First-principles data

PBEsol+D3(BJ) run on Hf2S3Se in Cm finished: hole mass (harmonic mean over directions) = 0.443 m_e, shear modulus (Hill average) = 34.83 GPa, Young's modulus (Hill average) = 83.77 GPa, Poisson's ratio (Hill average) = 0.202
rev-vdW-DF2 run on In₄TeSeS₂ in Pm, No. 6, 2D sheet, 2 layers finished: hole mass (harmonic mean over directions) = 2.487 m_e
GLLB-SC run on BiSb₃Se₂Te₄, 2D sheet (remark: doubtful) finished: hole mass (harmonic mean over directions) = 0.769 m_e
PBEsol run on SnGe₄Se₂Te₃ in Cm, No. 8 (remark: doubtful: the gap is so narrow that the bands may be inverted) finished: hole mass (harmonic mean over directions) = 0.157 m_e
PBEsol run on Pb₂SrCs₃Cl₉ in P3̄m1, No. 164 finished: hole mass (harmonic mean over directions) = 0.542 m_e, highest zone-centre vibration of the computed cell = 267.7 cm⁻¹
LDA run on Ga₂ScInO₆ in R3, No. 146 (remark: doubtful) finished: hole mass (harmonic mean over directions) = 1.860 m_e
TPSS run on W₃MoS₁₂ in P4, No. 75 finished: hole mass (harmonic mean over directions) = 1.669 m_e
r2SCAN+rVV10 run on boron oxide (B₂O₃) in R3̄c, No. 167, 2D sheet, 1 layer finished: hole mass (harmonic mean over directions) = 1.223 m_e
optB88-vdW run on Mo₂S₃Se in P2₁/m, No. 11 finished: hole mass (harmonic mean over directions) = 0.837 m_e
PBE run on antiferrodistortive strontium titanate (remark: doubtful) finished: hole mass (harmonic mean over directions) = 1.235 m_e
r²SCAN run on Al₂Ga₂Sb₃As in Pm, No. 6 finished: hole mass (harmonic mean over directions) = 0.113 m_e
PBEsol run on Sn₂SiGeO₈ in P1, No. 1 (remark: doubtful) finished: hole mass (harmonic mean over directions) = 4.375 m_e
GFN1-xTB (tight binding) run on HfGeSi4N8 in I-4 (remark: doubtful) finished: hole mass (harmonic mean over directions) = 6.502 m_e
PBEsol run on AlGa₂Sc₃N₆ in Cm, No. 8 finished: hole mass (harmonic mean over directions) = 0.770 m_e
optB86b-vdW run on FeTeS in Pmn2₁, No. 31 finished: hole mass (harmonic mean over directions) = 0.632 m_e
PW91 run on SiTeS in I2₁2₁2₁, No. 24 finished: hole mass (harmonic mean over directions) = 0.754 m_e, shear modulus (Hill average) = 13.60 GPa, Young's modulus (Hill average) = 32.78 GPa, highest zone-centre vibration of the computed cell = 484.4 cm⁻¹, energy of mixing from SiS2 and SiTe2 in the I-42d structure = 32.56 meV/atom, Poisson's ratio (Hill average) = 0.205
AM05 run on SnZnMgO₄ in Imma, No. 74 (remark: doubtful) finished: hole mass (harmonic mean over directions) = 2.181 m_e
optB86b-vdW run on SnBiSbTe4 in R-3m finished: hole mass (harmonic mean over directions) = 0.163 m_e
PBEsol run on Ba₂GeSe₂S₂ in P2₁/m, No. 11 (remark: doubtful) finished: hole mass (harmonic mean over directions) = 0.347 m_e
PBE+D3(BJ) run on Al4P3As in R3m finished: hole mass (harmonic mean over directions) = 0.339 m_e
r²SCAN run on RbAuCl3 in C2/m finished: hole mass (harmonic mean over directions) = 0.591 m_e
PBE run on PbCsBrCl₂ in Pmn2₁, No. 31 finished: hole mass (harmonic mean over directions) = 1.707 m_e
PBEsol run on GeHfSn₂O₈ in P4̄m2, No. 115 (remark: doubtful) finished: hole mass (harmonic mean over directions) = 3.810 m_e
PBEsol run on SiGe₃N₄O₂ in P1, No. 1 (remark: doubtful) finished: hole mass (harmonic mean over directions) = 2.499 m_e
r2SCAN+rVV10 run on 3R-WS2 in R3m, sheet, 2 layers finished: hole mass (harmonic mean over directions) = 0.989 m_e
PBE run on Ga2Te2S in Cc (remark: doubtful) finished: hole mass (harmonic mean over directions) = 0.814 m_e
LDA run on SnGeBi₄Te₈ in Cm, No. 8 (remark: doubtful: the gap is so narrow that the bands may be inverted) finished: hole mass (harmonic mean over directions) = 0.168 m_e
PBE+D3(BJ) run on BiSbSeTe2 in R3m, sheet, 2 layers finished: hole mass (harmonic mean over directions) = 0.293 m_e
PBEsol run on AgLi₃NaCl₃Br₂ in Imm2, No. 44 (remark: doubtful) finished: hole mass (harmonic mean over directions) = 1.487 m_e
LDA run on TiMg₂GeO₆ in R3, No. 146 finished: hole mass (harmonic mean over directions) = 1.587 m_e, energy of mixing from MgTiO3 and MgGeO3 in the R-3 structure = 25.65 meV/atom
LDA run on In2Ga3P5 in R3m finished: hole mass (harmonic mean over directions) = 0.199 m_e
PBE run on Zn₂Cd₅Mg₃S₆Se₄ in P1, No. 1 finished: hole mass (harmonic mean over directions) = 0.671 m_e